Within transition-state theory with Eckart tunneling on PBE0-D3(BJ)//ωB97X-D3(BJ), the gas-phase silylation RhCl(PF3)2 + SiHCl3 → Rh(SiCl3)(PF3)2 + HCl (remark: not checked against measurements; overstated, as the saddle lies below the reactants) is found to have a log₁₀ of the rate coefficient in cm³ molecule⁻¹ s⁻¹ at 100 °C in the high-pressure limit of -13.0, a log₁₀ of the rate coefficient in cm³ molecule⁻¹ s⁻¹ at 200 °C in the high-pressure limit of -13.5, a log₁₀ of the rate coefficient in cm³ molecule⁻¹ s⁻¹ at 300 °C in the high-pressure limit of -13.7 and a log₁₀ of the rate coefficient in cm³ molecule⁻¹ s⁻¹ at 400 °C in the high-pressure limit of -13.9.
the bimolecular gas-phase abstraction step NH$_{2}$ + Ta(CH$_{3}$O)$_{5}$ → NH$_{3}$ + Ta(CH$_{3}$O)$_{4}$(HCHO) was studied in transition-state theory with Eckart tunneling on PW6B95-D3(BJ)//ωB97X-D3(BJ) (remark: not checked against measurements; overstated, as the saddle lies below the reactants), where its log₁₀ of the rate coefficient in cm³ molecule⁻¹ s⁻¹ at 100 °C in the high-pressure limit equals -10.0, its log₁₀ of the rate coefficient in cm³ molecule⁻¹ s⁻¹ at 200 °C in the high-pressure limit equals -10.8, its log₁₀ of the rate coefficient in cm³ molecule⁻¹ s⁻¹ at 300 °C in the high-pressure limit equals -11.3 and its log₁₀ of the rate coefficient in cm³ molecule⁻¹ s⁻¹ at 400 °C in the high-pressure limit equals -11.7.
Within transition-state theory with Eckart tunneling on ωB97M-V//ωB97X-D3(BJ), the gas-phase protolysis WH2Cp2 + CH3CH(CH3)OH → WH(CH3CH(CH3)O)Cp2 + H2 (remark: this method missed its lab check on rates) is found to have a log₁₀ of the rate coefficient in cm³ molecule⁻¹ s⁻¹ at 100 °C in the high-pressure limit of -47.2, a log₁₀ of the rate coefficient in cm³ molecule⁻¹ s⁻¹ at 200 °C in the high-pressure limit of -40.5, a log₁₀ of the rate coefficient in cm³ molecule⁻¹ s⁻¹ at 300 °C in the high-pressure limit of -36.1 and a log₁₀ of the rate coefficient in cm³ molecule⁻¹ s⁻¹ at 400 °C in the high-pressure limit of -33.0.
the gas-phase protolysis Ru(MeCp)2 + HCl → Ru(MeCp)Cl + MeCpH (MeCpH: 1-methylcyclopentadiene) was studied in transition-state theory with Eckart tunneling on ωB97M-V//ωB97X-D3(BJ) (remark: this method missed its lab check on rates), where its log₁₀ of the rate coefficient in cm³ molecule⁻¹ s⁻¹ at 100 °C in the high-pressure limit equals -33.3, its log₁₀ of the rate coefficient in cm³ molecule⁻¹ s⁻¹ at 200 °C in the high-pressure limit equals -28.8, its log₁₀ of the rate coefficient in cm³ molecule⁻¹ s⁻¹ at 300 °C in the high-pressure limit equals -26.0 and its log₁₀ of the rate coefficient in cm³ molecule⁻¹ s⁻¹ at 400 °C in the high-pressure limit equals -24.1.
the protonolysis reaction W(OH)₂Br₃(g) + H₂O(g) → W(OH)₃Br₂(g) + HBr(g) was studied in transition-state theory with Eckart tunneling on ωB97M-V//ωB97X-D3(BJ) (remark: this method missed its lab check on rates; strong spin-orbit coupling is left out), where its log₁₀ of the rate coefficient in cm³ molecule⁻¹ s⁻¹ at 100 °C in the high-pressure limit equals -15.6, its log₁₀ of the rate coefficient in cm³ molecule⁻¹ s⁻¹ at 200 °C in the high-pressure limit equals -15.2, its log₁₀ of the rate coefficient in cm³ molecule⁻¹ s⁻¹ at 300 °C in the high-pressure limit equals -14.9 and its log₁₀ of the rate coefficient in cm³ molecule⁻¹ s⁻¹ at 400 °C in the high-pressure limit equals -14.7.
the gas-phase protolysis W((CH3)3CN)2(N(CH3)2)2 + HCOOH → W((CH3)3CN)2(N(CH3)2)(HCOO) + HN(CH3)2 was studied in transition-state theory with Eckart tunneling on PW6B95-D3(BJ)//ωB97X-D3(BJ) (remark: the same calculation in ωB97M-V missed its lab check on rates; a lower saddle may exist; overstated, as the saddle lies below the reactants), where its log₁₀ of the rate coefficient in cm³ molecule⁻¹ s⁻¹ at 100 °C in the high-pressure limit equals -12.1, its log₁₀ of the rate coefficient in cm³ molecule⁻¹ s⁻¹ at 200 °C in the high-pressure limit equals -12.9, its log₁₀ of the rate coefficient in cm³ molecule⁻¹ s⁻¹ at 300 °C in the high-pressure limit equals -13.4 and its log₁₀ of the rate coefficient in cm³ molecule⁻¹ s⁻¹ at 400 °C in the high-pressure limit equals -13.7.
Within transition-state theory with Eckart tunneling on PBE0-D3(BJ)//ωB97X-D3(BJ), the protolytic elimination of CH$_{3}$CHCH$_{2}$ from Rh(CH$_{2}$CHCH$_{2}$)(CO)$_{2}$ + HBr to form RhBr(CO)$_{2}$ in the gas phase (remark: the same calculation in ωB97M-V missed its lab check on rates) is found to have a log₁₀ of the rate coefficient in cm³ molecule⁻¹ s⁻¹ at 100 °C in the high-pressure limit of -18.3, a log₁₀ of the rate coefficient in cm³ molecule⁻¹ s⁻¹ at 200 °C in the high-pressure limit of -17.3, a log₁₀ of the rate coefficient in cm³ molecule⁻¹ s⁻¹ at 300 °C in the high-pressure limit of -16.6 and a log₁₀ of the rate coefficient in cm³ molecule⁻¹ s⁻¹ at 400 °C in the high-pressure limit of -16.1.
Within transition-state theory with Eckart tunneling on r2SCAN-D4//ωB97X-D3(BJ), the protolytic elimination of HF from NbF$_{5}$ + HBr to form NbBrF$_{4}$ in the gas phase (remark: the same calculation in ωB97M-V missed its lab check on rates) is found to have a log₁₀ of the rate coefficient in cm³ molecule⁻¹ s⁻¹ at 100 °C in the high-pressure limit of -16.1, a log₁₀ of the rate coefficient in cm³ molecule⁻¹ s⁻¹ at 200 °C in the high-pressure limit of -15.4, a log₁₀ of the rate coefficient in cm³ molecule⁻¹ s⁻¹ at 300 °C in the high-pressure limit of -14.9 and a log₁₀ of the rate coefficient in cm³ molecule⁻¹ s⁻¹ at 400 °C in the high-pressure limit of -14.6.
Within transition-state theory with Eckart tunneling on PW6B95-D3(BJ)//ωB97X-D3(BJ), the insertion reaction WF$_{6}$ + SiHCl → W(SiHClF)F$_{5}$ in the gas phase (remark: the same calculation in ωB97M-V missed its lab check on rates; may be far slower at low pressure) is found to have a log₁₀ of the rate coefficient in cm³ molecule⁻¹ s⁻¹ at 100 °C in the high-pressure limit of -16.3, a log₁₀ of the rate coefficient in cm³ molecule⁻¹ s⁻¹ at 200 °C in the high-pressure limit of -15.7, a log₁₀ of the rate coefficient in cm³ molecule⁻¹ s⁻¹ at 300 °C in the high-pressure limit of -15.3 and a log₁₀ of the rate coefficient in cm³ molecule⁻¹ s⁻¹ at 400 °C in the high-pressure limit of -15.0.
the protolytic elimination of HCl from PtHCl(CO)$_{2}$ + H$_{2}$ to form PtH$_{2}$(CO)$_{2}$ in the gas phase was studied in transition-state theory with Eckart tunneling on r2SCAN-D4//ωB97X-D3(BJ) (remark: the same calculation in ωB97M-V missed its lab check on rates), where its log₁₀ of the rate coefficient in cm³ molecule⁻¹ s⁻¹ at 100 °C in the high-pressure limit equals -28.2, its log₁₀ of the rate coefficient in cm³ molecule⁻¹ s⁻¹ at 200 °C in the high-pressure limit equals -24.8, its log₁₀ of the rate coefficient in cm³ molecule⁻¹ s⁻¹ at 300 °C in the high-pressure limit equals -22.5 and its log₁₀ of the rate coefficient in cm³ molecule⁻¹ s⁻¹ at 400 °C in the high-pressure limit equals -21.0.
the protolytic elimination of CH$_{3}$OH from SiH$_{2}$(OCH$_{3}$)$_{2}$ + H$_{2}$ to form SiH$_{3}$OCH$_{3}$ in the gas phase was studied in transition-state theory with Eckart tunneling on PW6B95-D3(BJ)//ωB97X-D3(BJ) (remark: the same calculation in ωB97M-V missed its lab check on rates), where its log₁₀ of the rate coefficient in cm³ molecule⁻¹ s⁻¹ at 100 °C in the high-pressure limit equals -42.1, its log₁₀ of the rate coefficient in cm³ molecule⁻¹ s⁻¹ at 200 °C in the high-pressure limit equals -35.8, its log₁₀ of the rate coefficient in cm³ molecule⁻¹ s⁻¹ at 300 °C in the high-pressure limit equals -31.6 and its log₁₀ of the rate coefficient in cm³ molecule⁻¹ s⁻¹ at 400 °C in the high-pressure limit equals -28.7.
the gas-phase ligand exchange Al(C2H5)2Cl + Zn(C2H5)2 → Al(C2H5)3 + Zn(C2H5)Cl was studied in transition-state theory with Eckart tunneling on PBE0-D3(BJ)//ωB97X-D3(BJ) (remark: not checked against measurements; overstated, as the saddle lies below the reactants), where its log₁₀ of the rate coefficient in cm³ molecule⁻¹ s⁻¹ at 100 °C in the high-pressure limit equals -14.1, its log₁₀ of the rate coefficient in cm³ molecule⁻¹ s⁻¹ at 200 °C in the high-pressure limit equals -14.4, its log₁₀ of the rate coefficient in cm³ molecule⁻¹ s⁻¹ at 300 °C in the high-pressure limit equals -14.6 and its log₁₀ of the rate coefficient in cm³ molecule⁻¹ s⁻¹ at 400 °C in the high-pressure limit equals -14.7.